Calculated properties

Task: estimate the LDA result for a sheet of W2TiS5Se (remark: doubtful).
Answer: electron affinity 5.98 eV

Q: What does HSE06@PBE give for a sheet of ZrS₂ (with the lattice vectors of ZrSe₂)?
A: The electron affinity is 5.42 eV.

Q: What does HSE06@PBE give for a sheet of MoTe2 (-1.6% uniaxial strain in its plane, at right angles to a shortest lattice vector)?
A: The electron affinity is 3.31 eV.

Q: What does r2SCAN give for a sheet of SnSSe (+1.2% biaxial strain in its plane) (remark: doubtful)?
A: The electron affinity is 5.13 eV.

Task: estimate the PBEsol result for a sheet of GaTe (-1% biaxial strain in its plane).
Answer: electron affinity 3.79 eV

Q: What does BLYP give for a sheet of PbBr₂?
A: The electron affinity is 3.94 eV.

Q: What does HSE03 give for a sheet of GeSSe (with the lattice vectors of SnSSe) (remark: doubtful)?
A: The electron affinity is 6.08 eV.

Task: estimate the HSE06@PBE result for a sheet of Bi₄SeTe₅ (remark: doubtful).
Answer: electron affinity 4.51 eV

Q: What does PBE give for a sheet of ZrHfS₄?
A: The electron affinity is 5.24 eV.

Q: What does r2SCAN+D3(BJ) give for a sheet of CdSnSe₂ (+0.75% uniaxial strain along the shortest lattice vector) (remark: doubtful)?
A: The electron affinity is 3.97 eV.

Task: estimate the LDA result for a sheet of ZrSnS4 (-0.5% biaxial strain in its plane).
Answer: electron affinity 6.48 eV

Task: estimate the r2SCAN+rVV10 result for a sheet of GeSb2Se4 (+1.6% biaxial strain in its plane) (remark: doubtful).
Answer: electron affinity 4.99 eV

Task: estimate the PBE0@PBE result for a sheet of Ge₄Te₃S.
Answer: electron affinity 2.90 eV

Q: What does AM05 give for a sheet of VSeTe?
A: The electron affinity is 5.07 eV.

Q: What does HSE06 give for a sheet of ZrTiS6 (+1.5% biaxial strain in its plane) (remark: doubtful)?
A: The electron affinity is 4.85 eV.

Task: estimate the PBE result for a sheet of Ga2SeS (remark: doubtful).
Answer: electron affinity 3.90 eV

Q: What does PBE+D3 give for a sheet of GeS (+1.5% uniaxial strain along the shortest lattice vector)?
A: The electron affinity is 3.31 eV.

Task: estimate the r2SCAN result for a sheet of MoS₂ (both in-plane lattice constants changed by +0.8%).
Answer: electron affinity 4.58 eV

Task: estimate the rSCAN result for a sheet of Bi₃SbSe₆ (remark: doubtful).
Answer: electron affinity 4.93 eV

Task: estimate the PBEsol result for a sheet of Re2Se3S (+0.75% biaxial strain in its plane) (remark: doubtful).
Answer: electron affinity 4.00 eV

Task: estimate the r2SCAN result for a sheet of PtSnS₂Se₂.
Answer: electron affinity 4.82 eV

Q: What does r2SCAN give for a sheet of Hf₃S₄Se₂ (both in-plane lattice constants changed by +1.5%) (remark: doubtful)?
A: The electron affinity is 4.86 eV.

Q: What does rev-vdW-DF2 give for a sheet of GeBiSbTe₄ (remark: doubtful)?
A: The electron affinity is 4.42 eV.

Task: estimate the HSEsol result for a sheet of SnGeBi₄Te₈ (+1% in-plane uniaxial strain perpendicular to the shortest lattice vector) (remark: doubtful).
Answer: electron affinity 5.01 eV

Q: What does revPBE give for a sheet of Sn₂HfSe₆ (both in-plane lattice constants changed by +0.75%)?
A: The electron affinity is 5.28 eV.

Q: What does LDA give for a sheet of Sn₄S₅Se₃ (remark: doubtful)?
A: The electron affinity is 5.40 eV.

Q: What does r2SCAN give for a sheet of GaSe (+0.5% uniaxial strain along the shortest lattice vector)?
A: The electron affinity is 3.62 eV.

Q: What does PBE give for a sheet of Mg₄I₅Br₃ (both in-plane lattice constants changed by +3%)?
A: The electron affinity is 2.97 eV.

Task: estimate the LDA result for a sheet of Ga3TeSeS (+1.5% biaxial strain in its plane).
Answer: electron affinity 4.23 eV

Task: estimate the r2SCAN result for a sheet of GeSe (+3% biaxial strain in its plane).
Answer: electron affinity 3.52 eV

Task: estimate the r2SCAN result for a sheet of BiSnSbTe₄ (remark: doubtful).
Answer: electron affinity 4.28 eV

Q: What does HSE06 give for a sheet of Sb₄S₃SeTe₂ (+4% uniaxial strain along the shortest lattice vector) (remark: doubtful)?
A: The electron affinity is 4.70 eV.